DFT results

Task: estimate the PBEsol result for CSi2 (P2/m).
Answer: mean density of states in a window of roughly ±0.4 eV centred on EF 0.174 states/eV per atom

Q: What does r²SCAN give for Zr2InN MAX phase (-0.75% equibiaxial strain in (0001))?
A: The lowest zone-centre optic mode frequency (negative when imaginary) is 65.86 cm⁻¹.

Task: estimate the PET-OMat-S (machine-learned potential) result for CrTi2SiC4 (P3m1) (remark: without LO-TO splitting).
Answer: highest Γ-point phonon frequency 754 cm⁻¹

Q: What does LDA give for GeNbSi2C3Sn (Cm) (on the lattice of GePbSi2C3Sn)?
A: The calculated band gap Eg is 0.00 eV.